First-principles data

Compound & Space group & System & Functional & Result \\
\hline
monoclinic GaC$_4$N$_2$H$_4$Cl$_3$ & C2/c & electrons as charge carriers & HSE06 + spin-orbit coupling & S (300 K, doping 1e+18 cm⁻³) -683 μV K⁻¹; S (300 K, doping 1e+19 cm⁻³) -484 μV K⁻¹; S (300 K, doping 1e+20 cm⁻³) -286 μV K⁻¹; S (300 K, doping 1e+21 cm⁻³) -90 μV K⁻¹ \\
YbO(OH) & P21/m & - & r²SCAN and HSE06 & static relative permittivity 15.8 \\
monoclinic Mg$_3$Hf$_2$ZrN$_6$ & C2/m & valence-band holes & r²SCAN + spin-orbit coupling & peak thermoelectric power factor per relaxation time at 300 K 18 ×10¹⁰ W/(m K² s); peak thermoelectric power factor per relaxation time at 600 K 48 ×10¹⁰ W/(m K² s); peak thermoelectric power factor per relaxation time at 900 K 80 ×10¹⁰ W/(m K² s) \\
monoclinic MnIn$_2$F$_8$ & C2/m & - & r²SCAN+U & isochoric specific heat capacity (298 K) 0.539 J/(g K) \\